1. single titanium adatom at an A-type step, with its square microfacet, on Al(111): RPBE (remark: the adatom is metastable, as it's lower once it enters or rearranges the surface) energy at the step's foot relative to the terrace -1.110 eV
2. gas-phase dissociative ionization e⁻ + HfCl3(NMe2) → HfCl3 + NMe2⁺ (rearranged) + 2 e⁻: CCSD(T)//ωB97X-D3(BJ) (remark: not checked against measurements) thermochemical threshold energy at 0 K 10.01 eV
3. bare, distorted (100) surface of cubic TaN, surface Ta atom (bonded to 5 N, and to N of the adsorbate; 0.6 Å below the adsorbate-free surface's top heavy atom; one of 2 alike) beside intact adsorbed SiH2(NHtBu)2, θ = 0.65 nm⁻²: r2SCAN+rVV10 (remark: the thin slab distorts; the surface is metastable, as it has a lower form) shortest bond length Ta-N 2.16 Å, longest bond length Ta-N 2.43 Å, bond length Ta-N (to the adsorbate) 2.44 Å
4. process HF + Si(OH)2(CF3)(OSiH3) → SiH3(OH) + SiF(OH)2(CF3) in the aqueous phase, purely implicit solvation in pure water, undissociated molecules at 1 M: ωB97M-V/C-PCM//B3LYP-D4 (remark: checked against only a few measurements) Gibbs energy of reaction at 25 °C -17.0 kJ/mol
5. amorphous Ga-Zn oxide (Ga:Zn = 5:1), O atom (neighbours Ga at 1.77 Å (which has 4 O), Ga at 1.78 Å (4 O); 2.84 Å from the defect) at an O vacancy (charge +2; the missing O was bonded to 3 Ga; nearest metals Ga at 2.2 Å, Ga at 2.4 Å, Ga at 2.5 Å, Ga at 2.5 Å and Ga at 2.8 Å): r²SCAN (remark: not checked against measurements; a learned potential made the glass; includes a lasting rearrangement of the glass; without the cell's charged background, about 0.2 eV higher per unit of positive charge; with the core hole its sign may differ) initial-state O 1s binding-energy shift (relative to its element's mean in the defect-free film) -0.61 eV, initial-state O 1s binding-energy shift (relative to the same atom without the defect) -1.15 eV
6. nitrided SiO2 on the 4H-SiC{0001} faces, Si atom (bonded to 4 C at 1.87 to 1.96 Å; 2.5 Å from the defect's centre; 0.7 Å into the 4H-SiC from the interface at the Si face (0001) of 4H-SiC) at interstitial H (charge +1; 1.1 Å into the amorphous SiO2 from the interface at the Si face (0001) of 4H-SiC) in a stack: r2SCAN ΔSCF on HSE06 geometries (remark: atoms' shifts narrowly missed their lab check; one small model of the interface; the frozen core made Si's shifts 12% too large in test molecules) core-level Si 2p binding-energy shift (relative to the same atom without the defect) 0.65 eV
7. corundum (alumina), F_O, total magnetization (μB): 0 for q = +1, 1 for q = 0: HISS (remark: one charge is never the lowest (negative U); from an extrapolated curve; such barriers missed their lab check, and real ones can be far lower) classical capture barrier from the configuration-coordinate curves (electron capture at charge +1) 0.42 eV, Marcus capture barrier (electron capture at charge +1) 0.43 eV
8. (001) facet of SnF4, ligand transfer F* + BCl3 → Cl* + BFCl2, which hands Cl to a top Sn atom (originally bonded to 6 F; already with 2 Cl in place of as many F), 1.65 nm^2 surface supercell: RPBE//r2SCAN+rVV10 (remark: r2SCAN+rVV10 missed its lab check on barriers; includes a rearrangement after desorption) overall barrier (largest rise from any state to a later one, desorption included) 0.91 eV
9. a-Ga-Zn-O (cation ratio Ga:Zn = 2:1), O atom (neighbours Ga at 1.83 Å (which has 4 O), Ga at 1.85 Å (4 O), Zn at 1.96 Å (4 O)), melt-quench model no. 8, without defects, 1 eV smearing, energy calibration from the experimental ZnO peak position: LAK with a full core hole on r2SCAN geometries (remark: not checked against measurements; a learned potential made the glass) peak cross-section of the O K-edge absorption (the only peak) 1.07 Mb
10. amorphous In-Ga-Zn-O (In:Ga:Zn = 3:1:2), O atom (bonded to 2 In and 1 Ga; 3.34 Å from the defect) at an O vacancy with one H 4.0 Å away (charge -1; as H on metal; the missing O was bonded to 2 In and 2 Zn; the metals nearest to the vacant site are In at 1.3 Å, In at 1.7 Å, In at 2.8 Å, Zn at 3.8 Å and Ga at 3.8 Å): r²SCAN (remark: not checked against measurements; a learned potential made the glass; metals trap two of the electrons, and in HSE06 such forms are almost never as stable as charge +1; without the cell's charged background, about 0.2 eV higher per unit of positive charge; with the core hole its sign may differ) initial-state O 1s binding-energy shift (relative to its element's mean in the defect-free film) -0.43 eV, initial-state O 1s binding-energy shift (relative to the same atom without the defect) -0.24 eV
11. 4H-SiC (P63mc), Ti on Si's site next to interstitial N, 4H polytype, charge +2, Cs symmetry, local vibrational mode: the only one, mainly a stretch of C-N: r²SCAN harmonic wavenumber 1556 cm-1, harmonic wavenumber (¹⁵N in place of ¹⁴N at the defect's N) 1532 cm-1, harmonic wavenumber (¹³C in place of ¹²C at a C 1.26 Å from the defect's N) 1523 cm-1
12. gas-phase ion-pair formation e⁻ + BMe(NMe2)2 → BMe(NMe2)⁺ + NMe2⁻ + e⁻: CCSD(T)//ωB97X-D3(BJ) (remark: not checked against measurements) thermochemical threshold energy at 0 K 9.87 eV
13. reactant adduct in the vapor-phase ligand-exchange step WO(CH3)3F + Al(CH3)3 → WO(CH3)4 + Al(CH3)2F, singlet state: ωB97X-D3(BJ) W-F distance (bond that the reaction breaks) 2.05 Å, W-F Mayer bond order (bond that the reaction breaks) 0.48, Al-C distance (bond that the reaction breaks) 1.98 Å, Al-C Mayer bond order (bond that the reaction breaks) 1.01, W-C distance (bond that the reaction forms) 4.19 Å, W-C Mayer bond order (bond that the reaction forms) 0.00
14. slab model of the tetragonal HfO2 (112) surface (P42/nmc, free-standing, 8 cation layers), planes indexed in a 3.6 Å × 3.6 Å × 5.2 Å cell, 3 O → 2 N exchanges at a coverage of 1 per 36 Å² cell on each face: HSE06 on r2SCAN+rVV10 geometries (remark: not checked against measurements; the bare film is only metastable; it may have no barrier to the lower form; only metastable) energy change from the bare film (per 3 O replaced by 2 N, taking up NH3 and giving off H2O, negative if favorable) 3.758 eV, change in ionisation energy from the bare film (from the bulk band edge, mean of both faces) 0.02 eV
15. elementary step SiH2I2* → SiH2I* + I* on the Pt-precovered (17.7 per nm²) Si-terminated PtSi(011) surface, axes b < a < c, cell cross-section 1.58 nm^2: RPBE//rev-vdW-DF2 (remark: the saddle is mainly another motion than the bond's breaking; further bonds break past the saddle) energy of the transition state relative to the gas-phase reactant 0.13 eV, energy of the transition state less that on the clean surface, both relative to the gas -0.29 eV
16. rutile germanium dioxide (P42/mnm, No. 136), (Ga_Ge + Si_Ge) complex, charge 0, spin 1/2, about Cs symmetry, nucleus: Si with 6 O at 1.74 to 1.84 Å, part of the defect, 1.84 Å from the atom with the most spin: HSE (remark: the isotropic part lacks core polarization) isotropic ²⁹Si hyperfine coupling a 19.5 MHz, axial ²⁹Si hyperfine coupling b (A∥ = a + 2b) -0.48 MHz
17. rearranged amorphous Si3N4 with NH2 and NH groups, one impact of a neutral 50 eV Ar atom, normal incidence, impact parameter 1.32 Å to N (3.1 Å below the top) and 1.86 Å to another N (2.8 Å below the top), slab at 0 K, at the instant of peak force on the projectile: r2SCAN molecular dynamics (remark: one trajectory, not a mean; a learned potential made the glass) force on the projectile 70.2 eV/Å, distance from the projectile to the nearest Si atom 1.41 Å, kinetic energy of the projectile 13.24 eV
18. reaction of HF2⁻ with SiF3-C2H5 in water that breaks the Si-C bond (cluster model of an as-made or post-plasma low-k film), 3 extra explicit H2O, [etchant] = 1 M, associative alternative to the lowest pathway found: PBE0-D3(BJ)/SMD//B3LYP-D4 (remark: this method missed its lab check) Gibbs energy barrier at 25 °C (largest rise from the reactants or any minimum reached first) 125.9 kJ/mol
19. hexagonal lanthanum oxide, Sn_La, charge 0, spin 1/2, about C3v symmetry, nucleus: La with 7 O at 2.38 to 2.76 Å, 5.33 Å from the atom with the most spin, mean of 3 alike: DD-PBE0 on HSE06 geometries (remark: this charge is never the stable one) net spin on the atom (in its Voronoi cell) 0.000 electrons
20. O(2×2)/Pt(111), ¼ ML in fcc sites, etch step *Pt + *OH + HCl(g) → *Pt-Cl + H2O(g) (HCl turning OH into H2O; once the site has reacted with 1 HCl), 1.07 nm^2 surface supercell: r2SCAN+rVV10 (remark: not checked against measurements; its electronic state is in doubt; no saddle was found; the barrier from the intact adsorbed state is unknown) overall barrier (largest rise from any state to a later one, desorption included) 0.89 eV
21. the reaction Ru(CH2CHCH2)2(cod)* → Ru(CH2CHCH2)(CH2CHCH)(cod)* + H* on Ru(0001) precovered with 1.9 CH2CHCH2 per nm², 1.59 nm² cell, cod: 1,5-cyclooctadiene: optB88-vdW//rev-vdW-DF2 (remark: the same calculation in rev-vdW-DF2 missed its lab check on clean surfaces' barriers; any barrier to entering the layer is left out) energy of the transition state relative to the gas-phase reactant -1.10 eV
22. a-TiSi2O6, reaction Si-O + H2O → Si-OH + H-O of one molecule with one Si-O bond, one 1.64 Å bond screened for low product energy, nearest neighbours 4 O for the attacked Si and 1 Si plus 1 Ti for the leaving O, whose bond angle is 140°: r2SCAN+rVV10 (remark: barely checked against measurements; a learned potential made the glass; probably about 0.2 eV too low, to judge by coupled cluster on molecules; the search is unsure in glasses with a metal) transition-state energy (relative to the free gas and the empty glass) 0.08 eV
23. (0001) facet of LaF3, ligand transfer F* + TiBr4 → Br* + TiFBr3, which hands Br to a top La atom (originally bonded to 9 F), 1.33 nm^2 surface supercell: transition-state theory on HSE06-D3(BJ)//r2SCAN+rVV10 (remark: r2SCAN+rVV10 missed its lab check on barriers; a higher saddle may lie on the way; other bonds change too; the products lie above the transition state; the saddle may be that of another motion) log10 of the rate constant of crossing the barrier in s⁻¹ (from the adsorbed state, 150 °C) 8.8, log10 of the rate constant of crossing the barrier in s⁻¹ (from the adsorbed state, 250 °C) 9.5, log10 of the rate constant of crossing the barrier in s⁻¹ (from the adsorbed state, 350 °C) 10.0
24. Ge (germanium), (Bi_Ge + S_Ge) complex, Cs-symmetric defect with net charge -1, using measured cell parameters: RPBE mean distance from S to 2 Ge neighbours (for the defect's S, 64-site cell, one k-point) 2.303 Å